DFT results

Crystal  Symmetry  System  measured  Functional  Remark  Electron affinity [eV]
Ta2O5  Cmmm  (010) surface, 19.5 Å film  Ta2O5 (phase not stated): electron affinity 3.2 eV  PBE0@PBE  -  3.75
rhombohedral InGaSe2  R3m, No. 160  nanosheet, layer number N = 1  -  PBE+D3  doubtful  4.45
orthorhombic SnGeS2  Pmc21, No. 26  nanosheet, 3 ML  -  HSE06@PBE  doubtful  2.96
Ge2SSe  Pmc21  sheet, 4 layers  -  LDA  doubtful  4.25
cubic CsKSnCl6(110)  F-43m, No. 216  11.1 Å slab  -  PBE+D3(BJ)  -  4.72
tetragonal aluminum tantalate(110)  I41md, No. 109  4.6 Å slab  -  vdW-DF-C09  -  4.09
hexagonal aluminum nitride  P-6m2, No. 187  nanosheet, 4 ML  AlN (P63mc): electron affinity 1.9 eV  GGA-PBE  doubtful  3.24
monoclinic TiGe2O6(001)  C2, No. 5  5.8 Å slab  -  GGA-PBEsol  -  4.69
vacancy-ordered double perovskite rubidium hexachlorotellurate(111)  Fm-3m, No. 225  12.2 Å slab  -  LDA  -  3.69
tetragonal niobium nitride(110)  I41md, No. 109  7.1 Å slab  -  BLYP  -  2.02
Pb4S2SeTe  R3m  (11-20) surface, 11.0 Å film  -  BLYP  -  3.44
rhombohedral In2PAs(11-20)  R3m, No. 160  4.3 Å slab  -  PBE+D3(BJ)  -  3.39
α-lead fluoride(001)  -  11.5 Å slab  -  LDA  -  2.26
Janus PtSSe  P3m1, No. 156  nanosheet, layer number N = 1  -  GGA-PBE  doubtful  4.80
monoclinic In3GaAs2Sb2(010)  Cm, No. 8  6.6 Å slab  -  GGA-PBEsol  -  4.59
orthorhombic WMoO6  Pmn21, No. 31  nanosheet, layer number N = 1  -  r²SCAN  doubtful  6.99